isolated Pt adatom on Cu(110) under 3% biaxial tensile strain by transition-state theory on RPBE with r²SCAN+rVV10's prefactor (remark: not checked against measurements; the adatom is metastable, as it's lower once it enters or rearranges the surface) => k_hop per path along the easiest direction (T = 25 °C) 110000 s⁻¹, k_hop per path along the easiest direction (T = 100 °C) 3.1e+06 s⁻¹, k_hop per path along the easiest direction (T = 250 °C) 1.4e+08 s⁻¹, k_hop per path along the easiest direction (T = 400 °C) 1.1e+09 s⁻¹
lone Si ad-atom on Ta(100) by transition-state theory on r²SCAN+rVV10 (remark: this method missed its lab check on barriers) => k_hop per path along the easiest direction (T = 25 °C) 2.5e-29 s⁻¹, k_hop per path along the easiest direction (T = 100 °C) 5.5e-21 s⁻¹, k_hop per path along the easiest direction (T = 250 °C) 1.8e-11 s⁻¹, k_hop per path along the easiest direction (T = 400 °C) 3.3e-06 s⁻¹
a single Sn adatom on Mo(100) by transition-state theory on PBEsol (remark: the same calculation in r2SCAN+rVV10 missed its lab check on barriers) => k_hop per path along the easiest direction (T = 25 °C) 1.4e-09 s⁻¹, k_hop per path along the easiest direction (T = 100 °C) 2.6e-05 s⁻¹, k_hop per path along the easiest direction (T = 250 °C) 2.0 s⁻¹, k_hop per path along the easiest direction (T = 400 °C) 1000 s⁻¹
isolated F adatom on a 1T-PtS2 monolayer by transition-state theory on r²SCAN+rVV10 (remark: this method missed its lab check on barriers) => k_hop per path along the easiest direction (T = 25 °C) 94 s⁻¹, k_hop per path along the easiest direction (T = 100 °C) 15000 s⁻¹, k_hop per path along the easiest direction (T = 250 °C) 4.9e+06 s⁻¹, k_hop per path along the easiest direction (T = 400 °C) 1.2e+08 s⁻¹
lone Fe ad-atom on Pd(100) by transition-state theory on RPBE with PBEsol's prefactor (remark: the same calculation in r2SCAN+rVV10 missed its lab check on barriers; the slab's magnetism may be an artefact) => k_hop per path along the easiest direction (T = 25 °C) 2.9e-05 s⁻¹, k_hop per path along the easiest direction (T = 100 °C) 0.081 s⁻¹, k_hop per path along the easiest direction (T = 250 °C) 690 s⁻¹, k_hop per path along the easiest direction (T = 400 °C) 100000 s⁻¹
single rhodium adatom on a pseudomorphic cobalt monolayer on rhodium (111) by transition-state theory on RPBE with PBEsol's prefactor (remark: not checked against measurements; it's partly embedded in the top layer; the added element's arrangement is assumed; only a scale, as the barrier is under 3 kT) => k_hop per path along the easiest direction (T = 25 °C) 1.2e+12 s⁻¹, k_hop per path along the easiest direction (T = 100 °C) 1.5e+12 s⁻¹, k_hop per path along the easiest direction (T = 250 °C) 2e+12 s⁻¹, k_hop per path along the easiest direction (T = 400 °C) 2.3e+12 s⁻¹
a single Y adatom on bare tetragonal W2N(001), of the β-Mo2N type by transition-state theory on rev-vdW-DF2 (remark: the same calculation in r2SCAN+rVV10 missed its lab check on barriers; the surface is metastable, as it has a lower form) => k_hop per path along the easiest direction (T = 25 °C) 1.1 s⁻¹, k_hop per path along the easiest direction (T = 100 °C) 310 s⁻¹, k_hop per path along the easiest direction (T = 250 °C) 200000 s⁻¹, k_hop per path along the easiest direction (T = 400 °C) 6.9e+06 s⁻¹
isolated Hf adatom on O-terminated TiN(111) (a full O monolayer in place of the next N layer) by transition-state theory on RPBE (remark: the same calculation in r2SCAN+rVV10 missed its lab check on barriers; an idealized termination; the prefactor is assumed, and may be tenfold off) => k_hop per path along the easiest direction (T = 25 °C) 2.4e-07 s⁻¹, k_hop per path along the easiest direction (T = 100 °C) 0.0024 s⁻¹, k_hop per path along the easiest direction (T = 250 °C) 95 s⁻¹, k_hop per path along the easiest direction (T = 400 °C) 36000 s⁻¹
one adsorbed Ni atom on a (0001)-oriented Ti substrate compressed by 3% along both in-plane directions by transition-state theory on PBEsol (remark: not checked against measurements; probably depends on the cell's size; the program warned about an electronic state; the clean slab's structure differs between functionals) => k_hop per path along the easiest direction (T = 25 °C) 1.9e+09 s⁻¹, k_hop per path along the easiest direction (T = 100 °C) 8.1e+09 s⁻¹, k_hop per path along the easiest direction (T = 250 °C) 4.2e+10 s⁻¹, k_hop per path along the easiest direction (T = 400 °C) 1.1e+11 s⁻¹
lone W ad-atom on Hf(0001) by transition-state theory on PBEsol (remark: the same calculation in r2SCAN+rVV10 missed its lab check on barriers; the search for paths was incomplete; a lower route may have been missed; functionals disagree on its spin) => k_hop per path along the easiest direction (T = 25 °C) 3.2e+07 s⁻¹, k_hop per path along the easiest direction (T = 100 °C) 2.9e+08 s⁻¹, k_hop per path along the easiest direction (T = 250 °C) 3.5e+09 s⁻¹, k_hop per path along the easiest direction (T = 400 °C) 1.4e+10 s⁻¹
lone Os ad-atom on Ag(111) by transition-state theory on r²SCAN+rVV10 (remark: this method missed its lab check on barriers; only a scale, as the barrier is under 3 kT) => k_hop per path along the easiest direction (T = 25 °C) 1.6e+11 s⁻¹, k_hop per path along the easiest direction (T = 100 °C) 2.5e+11 s⁻¹, k_hop per path along the easiest direction (T = 250 °C) 4.1e+11 s⁻¹, k_hop per path along the easiest direction (T = 400 °C) 5.4e+11 s⁻¹
a single Mg adatom on monolayer 1T-SnS2 by transition-state theory on r²SCAN+rVV10 (remark: this method missed its lab check on barriers) => k_hop per path along the easiest direction (T = 25 °C) 0.27 s⁻¹, k_hop per path along the easiest direction (T = 100 °C) 130 s⁻¹, k_hop per path along the easiest direction (T = 250 °C) 160000 s⁻¹, k_hop per path along the easiest direction (T = 400 °C) 8.3e+06 s⁻¹